Simulation summary

r2SCAN+rVV10 run on RbCaF₃(110)/CuInSe₂(101) finished: interfacial work of separation = 0.730 J/m², d_min (film–substrate) = 2.14 angstrom, interface dipole potential step ΔV = -1.32 eV
r2SCAN+rVV10 run on ScAl₃C₃(0001)/Si(111) finished: d_min (film–substrate) = 2.00 angstrom